Simulation summary

Compound, Symmetry, System, Method, Remark, Defect formation energy [eV]
zirconium tantalum carbide ZrTa3C4, R-3m, "neutral O at an interstitial site (O_i), 32-atom supercell, elemental reference states", PBEsol, -, 1.5
GeSi4O10, F222, "neutral O vacancy (V_O) (site 3 of 3), 30-atom supercell, elemental reference states", PBEsol, doubtful: it relaxed to a cell whose proportions differ from the given one's by over 8%, 5.4
titanium trichloride, C2/c, "neutral Cl vacancy (V_Cl) (site 3 of 3), 32-atom simulation cell, Ti-rich chemical potentials", HSE06+D3(BJ), doubtful: it includes the strain energy of another functional's geometry, 0.6
indium gallium antimonide In3GaSb4, Pmm2, "neutral Sb self-interstitial (Sb_i), 32-atom supercell, elemental reference states", r2SCAN, doubtful, 3.2
barium gold silicide BaAu3Si, I4mm, "neutral C at an interstitial site (C_i), 25-atom supercell, elemental reference states", PBEsol, -, 4.2
rubidium carbodiimide, C2/m, "neutral Rb vacancy (V_Rb), 35-atom supercell, elemental reference states", PBEsol, -, 2.4
hafnium zirconium nitride HfZr5N6, P-6m2, "neutral N vacancy (V_N) (site 1 of 3), 48-atom supercell, elemental reference states", PBEsol, -, 3.6
MgV2O2F8, -, "neutral vanadium vacancy (Vac_V) in a sheet, 26-atom supercell, elemental reference states", r2SCAN, -, 16.8
WGeAs, C2/m, "neutral Ge interstitial, 36-atom cell, from the pure elements", r²SCAN+D3(BJ), -, 4.3
ScRhCoSi2, I-4m2, "neutral Rh-on-Co antisite, 25-atom cell, from the pure elements", PET-OMat-S (machine-learned potential), -, -0.7
Ti2Ir2NiCuGa2, P-4m2, "neutral Ir-on-Cu antisite, 32-atom cell, from the pure elements", vdW-DF-cx, doubtful: it includes the strain energy of another functional's geometry, -1.2
Y-Pd-Au-Ga compound Y2PdAu3Ga4, P-4m2, "neutral Ga vacancy (V_Ga) (site 3 of 3), 30-atom supercell, elemental reference states", MS-B86bl, doubtful: it includes the strain energy of another functional's geometry, 1.6
Ta2RuNiSi2, R3m, "neutral Ta vacancy (next to 1 Ni and 3 Ru), 24-atom cell, from the pure elements", HSE06, doubtful: it includes the strain energy of another functional's geometry, 3.5
CaAg2SnS4, I-42m, "neutral Ag vacancy, 32-atom cell, from the pure elements", SG4, doubtful: it includes the strain energy of another functional's geometry, 1.3
Ti6N, P-31m, "neutral Ti vacancy, 28-atom cell, N-rich", LDA, doubtful: it includes the strain energy of another functional's geometry, 2.6
Y-Rh-Pd-In compound YRhPdIn, F-43m, "neutral Pd vacancy (V_Pd), 32-atom supercell, elemental reference states", r²SCAN+SOC, doubtful: it includes the strain energy of another functional's geometry, 0.9
PtPd12Bi3, P4/mmm, "neutral Pd vacancy (site 1 of 5), 32-atom cell, from the pure elements", PET-OMAD-S (machine-learned potential), -, 1.6
Zn2SSe, Pm, "neutral S on the Se site (S_Se) (site 3 of 3), 24-atom supercell, elemental reference states", HSE06, doubtful: it includes the strain energy of another functional's geometry, -0.2
Ir-Rh compound Ir4Rh5, I4/mmm, "neutral Rh on the Ir site (Rh_Ir), 27-atom simulation cell, Rh-rich chemical potentials", MACE-MPA-0 (machine-learned potential), -, 0.0
MgRh3B, Amm2, "neutral B interstitial, 30-atom cell, from the pure elements", MS-PBEl, doubtful: it includes the strain energy of another functional's geometry, 0.1
Ti-Sn compound Ti2Sn, I4/mmm, "neutral O at an interstitial site (O_i), 27-atom simulation cell, Sn-rich chemical potentials", r2SCAN, -, -4.8
Pt-Cu compound Pt3Cu5, Cmmm, "neutral Cu on the Pt site (Cu_Pt) (next to 8 Cu and 4 Pt), 32-atom simulation cell, Pt-rich chemical potentials", PET-OMAD-S (machine-learned potential), -, 0.1
tin telluride Sn2Te3, R-3m, "neutral B at an interstitial site (B_i), 35-atom simulation cell, Sn-rich chemical potentials", PET-MAD-S 1.6 (machine-learned potential), doubtful: it includes the strain energy of another functional's geometry, 1.8
silver indium fluoride Ag5InF8, I-4, "neutral Ag vacancy (V_Ag) (11-fold site), 28-atom supercell, elemental reference states", LDA, doubtful: it includes the strain energy of another functional's geometry, 0.5